r2SCAN gives a-W56B10N34 (at.%) (remark: a learned potential made the glass; this method failed its lab check) a total thermal conductivity at 300 K of 3.47 W/(m K), an electronic thermal conductivity at 300 K of 2.96 W/(m K) and a vibrational thermal conductivity at 300 K of 0.51 W/(m K).